DFT results

With rVV10, we obtain for a 2D form of MgSn3O4 (C2/m) (layer count 1) a harmonic average of the effective mass of holes over crystal directions of 4.145 m0. Calculations on KNaLa2Sn4O12 (I4/mmm) with DFT-PBEsol (remark: doubtful) yield a harmonic average of the effective mass of holes over crystal directions of 1.867 m0. Calculations on KRbCd2Ir2Cl12 (C2) with DFT-r2SCAN (remark: doubtful) yield a harmonic average of the effective mass of holes over crystal directions of 3.050 m0. Calculations on LiTaRuSi (F-43m) with DFT-r2SCAN yield a harmonic average of the effective mass of holes over crystal directions of 0.595 m0.